First-principles data

[r²SCAN+rVV10] laitakarite (Bi₄Se₃): particle elongation (Gibbs–Wulff construction) = 1, Wulff shape flatness = 2.21, relative area of the most exposed facet family in the Wulff construction = 45 %, ⟨γ⟩_Wulff = 0.36 J m⁻², E_form (5 nm NP) = -0.209 eV atom⁻¹, particle sphericity from the Wulff construction = 0.84